DFT results

formula & symmetry & case & method & remark & result & experimental value \\
\hline
GdScGe & I4/mmm & - & r²SCAN & - & electronic DOS in a window of about ±0.2 eV centered on the Fermi energy 0.455 states/eV per atom; spin polarization near the Fermi level 54.59 %; largest on-site spin moment 7.021 Bohr magnetons & - \\
BaNiGe & P4/nmm & - & LDA & - & electronic DOS in a window of about ±0.2 eV centered on the Fermi energy 0.668 states/eV per atom & - \\
Ir2Rh & No. 71 & - & optB86b-vdW & - & electronic DOS in a window of about ±0.2 eV centered on the Fermi energy 0.995 states/eV per atom; average Fermi velocity 5.499 10⁵ m/s & - \\
MnIr2Co(100) & No. 119 & 7.3 Å slab & GGA-PBEsol & doubtful & electronic DOS in a window of about ±0.2 eV centered on the Fermi energy 1.252 states/eV per atom; spin polarization near the Fermi level 2.40 %; largest on-site spin moment 3.384 Bohr magnetons & - \\
Zr2PtSi2(100) & No. 71 & 7.6 Å slab & LDA & - & electronic DOS in a window of about ±0.2 eV centered on the Fermi energy 0.777 states/eV per atom & - \\
Ti4TaRu3Al2(110) & No. 99 & 6.4 Å slab & BEEF-vdW & - & electronic DOS in a window of about ±0.2 eV centered on the Fermi energy 0.716 states/eV per atom & - \\
ZrTiMoPd(110) & No. 216 & 4.5 Å slab & r²SCAN & - & electronic DOS in a window of about ±0.2 eV centered on the Fermi energy 0.712 states/eV per atom & - \\
HfV3C4(11-20) & No. 166 & 4.5 Å slab & GGA-PBEsol & - & electronic DOS in a window of about ±0.2 eV centered on the Fermi energy 0.600 states/eV per atom & - \\
Ni5Zn2As & I4/mmm & - & r²SCAN & - & electronic DOS in a window of about ±0.2 eV centered on the Fermi energy 0.749 states/eV per atom & - \\
Fr2BiF6 & - & (10-11) film, film thickness ~8 Å, plane indexed on the ordered lattice, Cl replacing the outermost F atoms & HSE06 & - & electronic DOS in a window of about ±0.2 eV centered on the Fermi energy 0.179 states/eV per atom & - \\
SrAuBi2(100) & No. 129 & 9.5 Å slab & vdW-DF3-opt1 & - & electronic DOS in a window of about ±0.2 eV centered on the Fermi energy 0.472 states/eV per atom & - \\
Sc4HfN4(10-11) & No. 166 & 5.5 Å slab & HSE06 & - & electronic DOS in a window of about ±0.2 eV centered on the Fermi energy 0.490 states/eV per atom & - \\
TiNb4C4(001) & No. 87 & 6.7 Å slab & GGA-PBEsol & doubtful & electronic DOS in a window of about ±0.2 eV centered on the Fermi energy 0.394 states/eV per atom & - \\
VOF & P41212 & (001) surface, 7.6 Å film & GGA-PBEsol & - & electronic DOS in a window of about ±0.2 eV centered on the Fermi energy 0.411 states/eV per atom; spin polarization near the Fermi level 100 %; largest on-site spin moment 1.597 Bohr magnetons & - \\
PdAl4Si(110) & No. 141 & 4.2 Å slab & LDA & - & electronic DOS in a window of about ±0.2 eV centered on the Fermi energy 0.421 states/eV per atom & - \\
Cr2SbTe6(11-20) & No. 162 & 14.0 Å slab & GGA-PBEsol & not the ground state & electronic DOS in a window of about ±0.2 eV centered on the Fermi energy 0.460 states/eV per atom; spin polarization near the Fermi level 40.94 %; largest on-site spin moment 2.693 Bohr magnetons & - \\
Ba2Ag6In(10-10) & No. 164 & 10.9 Å slab & GGA-PBEsol & - & electronic DOS in a window of about ±0.2 eV centered on the Fermi energy 0.427 states/eV per atom & - \\
CaAuAs & - & (11-20) film, ~11 Å thick, indexed on the ordered crystal's axes & HSE06 & - & electronic DOS in a window of about ±0.2 eV centered on the Fermi energy 0.204 states/eV per atom & - \\
BaCaFeN2(010) & No. 12 & 4.9 Å slab & GGA-PBEsol & not the ground state & electronic DOS in a window of about ±0.2 eV centered on the Fermi energy 0.531 states/eV per atom; spin polarization near the Fermi level 37.30 %; largest on-site spin moment 1.073 Bohr magnetons & - \\
ScZrZn2 & No. 123 & - & HSE06 & - & electronic DOS in a window of about ±0.2 eV centered on the Fermi energy 0.560 states/eV per atom; average Fermi velocity 3.617 10⁵ m/s & - \\
Co3Cu4(110) & No. 44 & 10.1 Å slab & r²SCAN & - & electronic DOS in a window of about ±0.2 eV centered on the Fermi energy 0.566 states/eV per atom; spin polarization near the Fermi level -45.75 %; largest on-site spin moment 2.022 Bohr magnetons & - \\
L10 FeNi & P4/mmm & - & PBEsol+SOC & - & electronic DOS in a window of about ±0.2 eV centered on the Fermi energy 0.646 states/eV per atom; largest on-site spin moment 2.559 Bohr magnetons; largest absolute orbital contribution to an atom's magnetic moment 0.052 Bohr magnetons & Fe0.5Ni0.5 (alloy, Fm-3m): ordered moment = 2.54 μB (single crystal, for Fe, 300 K, disordered, neutron scattering) \\
CaMg2Cu4 & - & (100) film, ~8 Å thick, indexed on the ordered crystal's axes & GGA-PBEsol & doubtful & electronic DOS in a window of about ±0.2 eV centered on the Fermi energy 0.353 states/eV per atom & - \\
Nb2VC2(001) & No. 12 & 16.5 Å slab & v2-sregTM & - & electronic DOS in a window of about ±0.2 eV centered on the Fermi energy 0.572 states/eV per atom & - \\